DFT results

* amorphous InGaZnO4 with 6.9 OH per nm², Mo atom (in F4HMoO; bonded to 4 F and O, and to 2 O of the surface) of the adsorbed product of the step O-MoF5* + H2O → O-MoF4(OH)* + HF (earlier: MoF6 binds at O-H and loses F as HF), coverage 0.86 per nm²: r2SCAN ΔSCF on r2SCAN+rVV10 geometries (remark: its lab check passed, but had no case like this; one small patch, and a learned potential made the glass; the surface is metastable, as it has a lower form; its calibration, in a metal, may not carry over; the product may have lower forms; less sure, as electrons probably drifted into a level that the hole pulls down; functionals disagree widely; less sure for a transition metal in a compound) core-level Mo 3d5/2 binding energy (from the vacuum level of the adsorbate-free surface, calibrated to one measured line) 238.91 eV
* amorphous Ta2O5 with 4.7 OH groups/nm², Cl atom (bonded to Hf, and to Ta of the surface) of intact adsorbed HfCl4, surface concentration Γ = 0.79 nm⁻²: PBEsol ΔSCF on r2SCAN+rVV10 geometries (remark: its lab check passed, but had no case like this; one small patch, and a learned potential made the glass; the surface is metastable, as it has a lower form) core-level Cl 2p3/2 binding energy (from the vacuum level of the adsorbate-free surface, calibrated to one measured line) 203.31 eV
* Cs adatom on a freestanding 2H-WSe2 monolayer: rev-vdW-DF2 (remark: a shallow level, mostly set by the cell's size; depends on the cell's size; such values missed their lab check) transition level above valence band (+1/0) 1.25 eV, transition level below conduction band (+1/0) 0.35 eV, transition level relative to the vacuum level (+1/0) -4.06 eV
* polar Pca2₁ ZrO2 with cation-site fractions of 6.25% Sr and 6.25% W, no applied stress, Zr28Sr2W2O64 quasirandom supercell (one configuration), homogeneous reversal via polar-spacer layer interchange: LDA (remark: not checked against measurements) switching barrier 22.6 meV per formula unit, energy of the reversed state relative to the start, with the dopants left in place -5.3 meV per formula unit, spontaneous polarization (half the charge switched along c) 55.2 μC/cm²